Simulation summary

The nearest metal to an H on metal at an O vacancy holding one H (charge -1; with two electrons trapped on metals) in a-In–Ga–Zn–O with cation ratio In:Ga:Zn = 2:1:2 was studied in HSE06 ΔSCF on r²SCAN geometries (remark: not checked against measurements; a learned potential made the glass; without the cell's charged background, about 0.2 eV higher per unit of positive charge; most sites may ionize in a larger cell; some sites aren't minima in HSE06; some sites include a lasting rearrangement of the glass; most sites are probably less stable than at charge +1), where its core-level In 3d binding-energy shift (relative to its element's mean in the defect-free film, mean over 10 sites where that is In) equals -0.13 eV, its core-level In 3d binding-energy shift (relative to its element's mean in the defect-free film, lowest of 10 sites where that is In) equals -0.41 eV, its core-level In 3d binding-energy shift (relative to its element's mean in the defect-free film, highest of 10 sites where that is In) equals 0.20 eV, its core-level In 3d binding-energy shift (relative to its element's mean in the defect-free film, mean over the 3 sites where it's bonded to 4 O and 1 H) equals -0.16 eV and its core-level In 3d binding-energy shift (relative to its element's mean in the defect-free film, mean over the 7 sites where it's bonded to 5 O and 1 H) equals -0.12 eV.

Within r²SCAN ΔSCF on HSE06 geometries, a Si atom (bonded to 2 Si at 2.31 to 2.34 Å and 1 Ge at 2.44 Å; 0.0 Å from the defect's centre; 0.7 Å into the Si0.5Ge0.5 from the interface) at a Si dangling bond (backed by two Si and one Ge, a centre of the Pb family) (charge -1; 0.7 Å into the Si0.5Ge0.5 from the interface) in a stack of SiO₂ on Si₀.₅Ge₀.₅(001) pseudomorphic to Si (remark: atoms' shifts narrowly missed their lab check; one small model of the interface; the alloy is an ordered stand-in; the frozen core made Si's shifts 12% too large in test molecules) is found to have a core-level Si 2p binding-energy shift (relative to the same atom without the defect) of -1.42 eV.

Within HSE06, Y on the Al site adjacent to Y on the Al site (YAl–YAl) in sapphire (aluminium oxide) (charge -1, spin 1/2, about C1 symmetry, nucleus: Y with 7 O at 2.08 to 3.05 Å, part of the defect and with the most spin) is found to have a net spin on the atom (in its Voronoi cell) of 0.294 electrons, a net s spin on the atom (in its PAW sphere) of 0.021 electrons, a net p spin on the atom (in its PAW sphere) of 0.060 electrons, a net d spin on the atom (in its PAW sphere) of 0.250 electrons and a net f spin on the atom (in its PAW sphere) of 0.006 electrons.

Within r2SCAN, wurtzite ZnO with 4.17% Li on the cation sublattice compensated by V_O on 2.08% of O sites (zero stress, single Zn₄₆Li₂O₄₇ SQS, homogeneous polarization switching via the nonpolar h-BN-like phase) (remark: not checked against measurements) is found to have a switching barrier of 98.1 meV per formula unit, an energy of the reversed state relative to the start, with the dopants left in place of 0.4 meV per formula unit and a spontaneous polarization (half the charge switched along c) of 82.0 μC/cm².

Within r²SCAN on HSE06 geometries, Ti on Hf's site next to Y on Hf's site in HfSiO4 (space group I41/amd) (charge 0, spin 1/2, about C1 symmetry, nucleus: Si with 4 O at 1.61 to 1.67 Å, 3.22 Å from the atom with the most spin) (remark: the isotropic part lacks core polarization) is found to have an isotropic ²⁹Si hyperfine coupling a of 16.1 MHz and an axial ²⁹Si hyperfine coupling b (A∥ = a + 2b) of -0.58 MHz.

Within HSE06 on r²SCAN geometries, an In atom (bonded to 6 O; 3.25 Å from the defect) at an O vacancy holding one H (charge -1; as H on metal; the missing O was bonded to 2 In and 1 Ga; nearest metals Ga at 1.8 Å, In at 2.0 Å, In at 2.4 Å, In at 3.4 Å and In at 3.5 Å) in indium gallium oxide (amorphous, 2 In per 1 Ga) (remark: such values missed their lab check, which had only other elements; a learned potential made the glass; it may ionize in a larger cell; metals trap two of the electrons, and in HSE06 such forms are almost never as stable as charge +1; includes a lasting rearrangement of the glass) is found to have a quadrupole coupling C_Q of ¹¹⁵In of 54 MHz.

A Zn atom (bonded to 1 H at 1.63 Å and 3 O at 1.97 to 2.03 Å; bonded to the added H; 5.9 Å into the amorphous InGaZnO4 from the interface) at an O vacancy with added 2 H (charge +2; 6.8 Å into the amorphous InGaZnO4 from the interface) in a stack of a-Al₂O₃ on a-InGaZnO₄ was studied in PBEsol ΔSCF on HSE06 geometries (remark: atoms' shifts narrowly missed their lab check; one small model of the interface; includes a wider rearrangement of the stack; atoms move off their sites), where its core-level Zn 2p binding-energy shift (relative to the mean line inside the amorphous InGaZnO4 without the defect) equals 0.72 eV, its initial-state part of the Zn 2p shift (relative to the mean line inside the amorphous InGaZnO4 without the defect) equals 1.05 eV and its final-state (screening) part of the Zn 2p shift (relative to the mean line inside the amorphous InGaZnO4 without the defect) equals -0.33 eV.

Within transition-state theory on r²SCAN+rVV10, the reaction Si-H + HCl → Si-Cl + H2 of one molecule with one Si-H bond in a-SiCN:H with 21 at.% H (modeled as Si₄₆N₃₂C₂₆H₂₈) (for a single 1.5 Å bond judged typical, the attacked silicon binding hydrogen at 1.50 Å and three carbon atoms at 1.78, 1.82 and 1.97 Å, the leaving hydrogen binding 1 Si) (remark: not checked against measurements; the glass is a bond-switching model; other bonds change too; this glass's gap and easiest reactions may be those of defects; no tunnelling or back reaction) is found to have a log10 of the rate constant in s⁻¹ (once the molecule is beside the bond, 400 °C) of 1.9, a log10 of the rate per bond in s⁻¹ (in equilibrium with the gas at 1 bar, 400 °C) of -1.2, a log10 of the rate constant in s⁻¹ (once the molecule is beside the bond, 900 °C) of 6.4 and a log10 of the rate per bond in s⁻¹ (in equilibrium with the gas at 1 bar, 900 °C) of 2.0.

gaseous Co(NH2)(cod) (name: amido(1,5-cyclooctadiene)cobalt) was studied in G0W0@ωB97X-D3(BJ)//ωB97X-D3(BJ) (remark: not checked against measurements), where its binding energy of occupied level 31 (counted from the highest, with levels of like energy grouped) equals 17.5 eV, its binding energy of occupied level 32 (counted from the highest, with levels of like energy grouped) equals 18.3 eV, its binding energy of occupied level 33 (counted from the highest, with levels of like energy grouped) equals 19.7 eV, its binding energy of occupied level 34 (counted from the highest, with levels of like energy grouped) equals 21.7 eV, its binding energy of occupied level 35 (counted from the highest, with levels of like energy grouped) equals 22.3 eV and its binding energy of occupied level 36 (counted from the highest, with levels of like energy grouped) equals 24.0 eV.

InSb:Sn (F-43m, N_Sn = 2.3×10²⁰ cm⁻³, 1.56% of In sites) (without spin-orbit coupling, r2SCAN+rVV10 cell size and shape kept as before doping, periodically spaced neutral dopants) was studied in r2SCAN (remark: the same calculation in HSE06 missed its lab check), where its calculated change in the band gap on doping (between the host-like band edges) equals -0.041 eV.

Within HSE06, Ga on Si's site next to Mg on Si's site in alpha-quartz SiO2 (space group P3221) (in its lowest form at each charge) (remark: the supercell may bias an open shell's anisotropy; depends on the cell's size; not checked against measurements) is found to have a transition level above the valence band top at a hydrostatic volume change of -1.5% (0/-1) of 2.526 eV, a transition level above the valence band top at a hydrostatic volume change of +1.5% (0/-1) of 2.350 eV, a transition level above the valence band top at -2% biaxial strain in the (001) plane (0/-1) of 2.717 eV, a transition level above the valence band top at +2% biaxial strain in the (001) plane (0/-1) of 2.103 eV, a transition level above the valence band top at -1% strain under uniaxial stress along [100] in the most favourable orientation (0/-1) of 2.487 eV and a transition level above the valence band top at +1% strain under uniaxial stress along [100] in the most favourable orientation (0/-1) of 2.341 eV.

aqueous Si-N scission with OH⁻ as the etching species (SiF₃-NHSi(CH₃)₃ cluster for SiCN) (3 additional explicit H₂O, etchant at 1 mol L⁻¹, associative reaction path) was studied in PBE0-D3(BJ)/SMD//B3LYP-D4 (remark: this method missed its lab check; the change with temperature is unreliable; another path, with a much lower barrier, may be taken instead; ωB97M-V's Si-N barriers are far below those from measured etch rates), where its log10 of the Eyring rate per bond in s⁻¹ (80 °C, 1 mol/L of etchant) equals 6.0.

Vacancy-mediated Re diffusion in rhodium monosilicide (space group No. 62) (at a Rh lattice site with a paired Rh vacancy, cell axes ordered b < a < c) was studied in r2SCAN, where its Bader charge of Re (at the transition state) equals -0.74 e, its magnetic moment of Re (at the transition state) equals 0 μB, its relaxation volume (at the transition state) equals 1.0 Å³, its shortest Re-Si distance (at the transition state) equals 2.22 Å and its shortest Re-Rh distance (at the transition state) equals 2.85 Å.

Cr at the Σ9 symmetric tilt boundary with GB plane (114) and tilt axis [1-10] in bcc Mo (one impurity atom per 0.84 nm²) was studied in PBEsol (remark: the same calculation in r2SCAN missed its lab check), where its segregation energy from a substitutional site in bulk Mo (negative if bound) (most stable site) equals -0.74 eV.

A N vacancy adjacent to Hf on the Al site (VN–HfAl) in 2H-aluminium nitride (charge +1, spin 1/2, about Cs symmetry, nucleus: Al with 3 N at 1.88 to 1.91 Å, 3.01 Å from the atom with the most spin, mean of 2 alike) was studied in r²SCAN on HSE06 geometries, where its quadrupole coupling eQVzz/h of ²⁷Al equals 7.08 MHz and its net spin on the atom (in its Voronoi cell) equals 0.154 electrons.

Within DD-RSH-CAM, Ca on the Sc site (CaSc) in cubic scandium(III) oxide (space group No. 206) (Wyckoff 8a site, 6-fold coordinated by O, mean neighbour distance 2.12 Å) is found to have a distance from the Ca atom to its nearest neighbour, O (charge +2) of 2.25 Å, a displacement of the Ca atom from the lattice site (charge +2) of 0.06 Å, a distance from the Ca atom to its nearest neighbour, O (charge +1) of 2.25 Å, a displacement of the Ca atom from the lattice site (charge +1) of 0.05 Å, a distance from the Ca atom to its nearest neighbour, O (charge -1) of 2.29 Å and a displacement of the Ca atom from the lattice site (charge -1) of 0.00 Å.